Q: What does PBEsol give for an ultrathin sheet of molybdenum sulfide (MoS2) (+3% uniaxial strain along the shortest lattice vector, other dimensions fixed) (remark: without LO-TO splitting)?
A: The highest zone-center phonon frequency is 467 cm⁻¹.